Simulation summary

Formula  Symmetry  Method  Bulk elastic modulus [GPa]
NaCuO2  C2/m  r2SCAN  74
CaRu4P12  Im-3  r2SCAN  168
Bi₅O₇(NO₃)  #14  r2SCAN  35
Ho₄CoCd  #216  r2SCAN  62
Ti₈MnGe₂  #71  r2SCAN  123
YRhPdSi₂  #119  r2SCAN  151
CePdSn  #189  r2SCAN  89
NaMg(SO4)F  C2/c  r2SCAN  67
CaMgGe  Pnma  r2SCAN  51
CuAu₆In  #123  r2SCAN  139
SrCaNiZn  R3m  r2SCAN+rVV10  29
La₂RhGe  #38  r2SCAN  66
La₄InTe₂Se  #10  r2SCAN+rVV10  57
Mg₂CdTe₃  #9  r2SCAN+rVV10  40
W₃NiRh₄  #139  r2SCAN  303
Cu₃S₂  #113  r2SCAN  101